monoclinic LaGaOSeS in P2_1/m by HSE12s+SOC → electron effective mass 0.52 m_e
monoclinic CsSnFBr2 in P2_1/m by r²SCAN → electron effective mass 0.55 m_e
tetragonal BAl4As4Sb in I-4m2 by r²SCAN → electron effective mass 0.21 m_e
BeCdHgTe3 in P3m1 by r²SCAN → electron effective mass 0.08 m_e
monoclinic Sr2Hf2ZrO8 in C2/m by PBEsol → electron effective mass 1.14 m_e
monoclinic Li3Au3H4F2 in Cm by PBEsol → electron effective mass 0.16 m_e
Zr2GeSnO8 in I-4 by r²SCAN (remark: doubtful) → electron effective mass 0.68 m_e
tetragonal Sr2MgO2ClBr in I4mm by HSE06 → electron effective mass 0.33 m_e
hexagonal ordered CsBeP0.5As0.5 in P-6m2 by mTASK → electron effective mass 0.37 m_e
trigonal Al2GaP3Ge3S3 in P31m by BEEF-vdW → electron effective mass 0.48 m_e
monoclinic K4H2O2BrCl in Pm by r²SCAN → electron effective mass 0.45 m_e
LiBeP in P4/nmm, +0.75% uniaxial strain along [001] by LDA → electron effective mass 0.33 m_e
orthorhombic Sr2Na2AsPO8 in Amm2 by PBEsol → electron effective mass 0.49 m_e
Cd3Zn2SeTe4 in R3m by PBEsol → electron effective mass 0.06 m_e
tetragonal PtZnGe4N4 in P4_2/mcm by HISS → electron effective mass 1.44 m_e
trigonal KCdSbCl6 in P312 by PBEsol (remark: doubtful) → electron effective mass 1.05 m_e
tetragonal LiCuInAlSe4 in I-4 by PBEsol → electron effective mass 0.15 m_e
trigonal ordered Cs0.5Rb0.5Te0.5Se0.5 in P3m1 by r²SCAN → electron effective mass 0.34 m_e
monoclinic ordered Cd0.25Hg0.25Zn0.5S in Cm by r²SCAN → electron effective mass 0.15 m_e
Li6SbAs in P4/nmm, 2 + 2 superlattice by r²SCAN → electron effective mass 0.39 m_e
trigonal HfZrTiO6 in P3m1 by r2SCAN+D3(BJ) (remark: doubtful) → electron effective mass 2.77 m_e
ZnAl2SnO6 in R3 by PBEsol → electron effective mass 0.32 m_e
monoclinic RbTlS5 in Cm by LDA (remark: doubtful) → electron effective mass 0.57 m_e
orthorhombic BeHgZnTe3 in Imm2 by PBEsol → electron effective mass 0.08 m_e